{"compound": "HfTaWMo", "space_group": "Cmm2", "method": "AM05", "formation energy from the elements [eV atom⁻¹]": 0.05}
{"compound": "W3Ru5", "space_group": "P-6m2", "method": "MS2", "DOS within ~0.2 eV of E_F [states/eV per atom]": 0.881}
{"compound": "B3 BeS", "system": "+1.5% biaxial strain in the (110) plane", "measured": "unstrained BeS (F-43m): band gap 5.5 eV", "method": "HSE06", "computed band-gap energy [eV]": 4.08}
{"compound": "Ti6IrBi", "space_group": "Pm-3", "system": "+1% biaxial strain in the (001) plane", "method": "PET-OMat-S (machine-learned potential)", "V/N [Å3/atom]": 17.3}
{"compound": "Cu2O", "space_group": "Pn-3m", "system": "+3% biaxial strain in the (111) plane", "measured": "unstrained Cu2O (cuprite, Pn-3m): band gap 2.06 eV", "method": "r²SCAN", "computed lowest direct band-gap energy E_dir [eV]": 0.697}
{"compound": "Pd3SnSe5", "space_group": "R3", "method": "MACE-MPA-0 (machine-learned potential)", "V/N [Å3/atom]": 20.7}
{"compound": "Ca2HfZrP4", "space_group": "P2/m", "method": "HSE06", "V/N [Å3/atom]": 21.0}
{"compound": "Na2YBiTe3Se", "space_group": "Pm", "method": "PBEsol", "compression modulus [GPa]": 32}